First-principles data

[r2SCAN meta-GGA] MgAl₂(PO₄)₃ in Cc, No. 9: states at the Fermi level per eV per atom of its element (Al 3p) = 0.004, states at the Fermi level per eV per atom of its element (P 3p) = 0.005, states at the Fermi level per eV per atom of its element (O 2p) = 0.49
[r2SCAN meta-GGA] Nb6NiRu5 in C2/m: states at the Fermi level per eV per atom of its element (Nb 4d) = 0.78, states at the Fermi level per eV per atom of its element (Ni 3d) = 0.42, states at the Fermi level per eV per atom of its element (Ru 4d) = 0.53
[r2SCAN meta-GGA] strontium manganese rhodium arsenide Sr₂MnRh₃As₄ in P-4m2, No. 115: states at the Fermi level per eV per atom of its element (Sr 4d) = 0.31, states at the Fermi level per eV per atom of its element (Mn 3d) = 0.44, states at the Fermi level per eV per atom of its element (Rh 4d) = 0.76, states at the Fermi level per eV per atom of its element (As 4s) = 0.059, states at the Fermi level per eV per atom of its element (As 4p) = 0.39
[r2SCAN meta-GGA] titanium copper oxide Ti₃CuO in Cmcm, No. 63: states at the Fermi level per eV per atom of its element (Ti 3d) = 1.02, states at the Fermi level per eV per atom of its element (Cu 3d) = 0.22, states at the Fermi level per eV per atom of its element (O 2p) = 0.025